First-principles data

According to rSCAN, SnSi₁₁ in P3m1, no. 156 (-2.25% biaxial strain in the (0001) plane) has a density of states within about 0.4 eV of the Fermi level of 0.071 states/eV per atom.

At the HSE03 level, kieserite-type MgH₂SeO₅ shows a calculated smallest direct gap of 5.423 eV.

According to rev-vdW-DF2, SbBN₂ in P-6m2, no. 187 (remark: doubtful) has a lattice constant c of 4.839 Å.

According to mBJ, CaMnC₂O₆ in R-3, no. 148 has a largest spin moment on one atom of 4.591 μB.